Computed values

Cu1 Gd1 Ir1 (Imma, no. 74) / r2SCAN meta-GGA / interband part of Im ε(ω) at a photon energy of 3 eV 15 / interband part of Im ε(ω) at a photon energy of 5 eV 8.1
As4 Au4 Ba3 (C2/m, no. 12) / r2SCAN+rVV10 / interband part of Im ε(ω) at a photon energy of 0.5 eV 18 / interband part of Im ε(ω) at a photon energy of 0.75 eV 18 / interband part of Im ε(ω) at a photon energy of 1 eV 14 / interband part of Im ε(ω) at a photon energy of 1.25 eV 14 / interband part of Im ε(ω) at a photon energy of 1.5 eV 17 / interband part of Im ε(ω) at a photon energy of 2 eV 16
C1 Hf1 Zr1 (C2/m, no. 12) / r2SCAN meta-GGA / interband part of Im ε(ω) at a photon energy of 0.5 eV 27 / interband part of Im ε(ω) at a photon energy of 0.75 eV 28 / interband part of Im ε(ω) at a photon energy of 1 eV 27 / interband part of Im ε(ω) at a photon energy of 1.25 eV 24 / interband part of Im ε(ω) at a photon energy of 1.5 eV 19 / interband part of Im ε(ω) at a photon energy of 2 eV 13
La2 Pd1 Rh1 (Amm2, no. 38) / r2SCAN meta-GGA / interband part of Im ε(ω) at a photon energy of 3 eV 14 / interband part of Im ε(ω) at a photon energy of 5 eV 7.7
L12 ScPt3 (Pm-3m, no. 221) / r2SCAN meta-GGA / interband part of Im ε(ω) at a photon energy of 3 eV 31 / interband part of Im ε(ω) at a photon energy of 5 eV 8.7
Cu1 Mo1 Pd14 (P4/mmm, no. 123) / r2SCAN meta-GGA / interband part of Im ε(ω) at a photon energy of 0.5 eV 129 / interband part of Im ε(ω) at a photon energy of 0.75 eV 106 / interband part of Im ε(ω) at a photon energy of 1 eV 91 / interband part of Im ε(ω) at a photon energy of 1.25 eV 58 / interband part of Im ε(ω) at a photon energy of 1.5 eV 39 / interband part of Im ε(ω) at a photon energy of 2 eV 22
Au3 Ca2 Ga4 Sn1 (P-4m2, no. 115) / r2SCAN meta-GGA / interband part of Im ε(ω) at a photon energy of 3 eV 13 / interband part of Im ε(ω) at a photon energy of 5 eV 5.2
C2 Nb1 V1 (R-3m, no. 166) / r2SCAN meta-GGA / interband part of Im ε(ω) at a photon energy of 0.5 eV 105 / interband part of Im ε(ω) at a photon energy of 0.75 eV 55 / interband part of Im ε(ω) at a photon energy of 1 eV 33 / interband part of Im ε(ω) at a photon energy of 1.25 eV 19 / interband part of Im ε(ω) at a photon energy of 1.5 eV 14 / interband part of Im ε(ω) at a photon energy of 2 eV 14
Mo9 Ta2 (C2/m, no. 12) / r2SCAN meta-GGA / interband part of Im ε(ω) at a photon energy of 3 eV 24 / interband part of Im ε(ω) at a photon energy of 5 eV 20
TiCu2P2 (P-3m1) / r2SCAN meta-GGA / interband part of Im ε(ω) at a photon energy of 0.5 eV 24 / interband part of Im ε(ω) at a photon energy of 0.75 eV 33 / interband part of Im ε(ω) at a photon energy of 1 eV 29 / interband part of Im ε(ω) at a photon energy of 1.25 eV 26 / interband part of Im ε(ω) at a photon energy of 1.5 eV 22 / interband part of Im ε(ω) at a photon energy of 2 eV 22
Zn4GaAl (F-43m) / r2SCAN meta-GGA / interband part of Im ε(ω) at a photon energy of 3 eV 5.0 / interband part of Im ε(ω) at a photon energy of 5 eV 1.1
Hf6Os7Al16 (Fm-3m) / r2SCAN meta-GGA / interband part of Im ε(ω) at a photon energy of 0.5 eV 82 / interband part of Im ε(ω) at a photon energy of 0.75 eV 75 / interband part of Im ε(ω) at a photon energy of 1 eV 48 / interband part of Im ε(ω) at a photon energy of 1.25 eV 29 / interband part of Im ε(ω) at a photon energy of 1.5 eV 19 / interband part of Im ε(ω) at a photon energy of 2 eV 16